Within r2SCAN+rVV10, La$_{4}$SiAsSe$_{2}$ in P2/m is found to have a nearest neighbours (La–Si) of 3.02 Å, a nearest neighbours (La–As) of 3.05 Å and a nearest neighbours (La–Se) of 3.11 Å. Within r2SCAN meta-GGA, ZnNiCa in Imma is found to have an interband ε2 (3 eV) of 8.7 and an interband ε2 (5 eV) of 2.9. Bi$_{2}$AuLa in P4/nmm was studied in r2SCAN+rVV10, where its mean Bader charge (La) equals 1.50 e, its mean Bader charge (Au) equals -0.71 e and its mean Bader charge (Bi) equals -0.39 e. ordered Hf$_{0.5}$Ti$_{0.5}$I$_{3}$ in C2/m was studied in r2SCAN+U+rVV10, where its nearest neighbours (Hf–I) equals 2.84 Å and its nearest neighbours (Ti–I) equals 2.88 Å.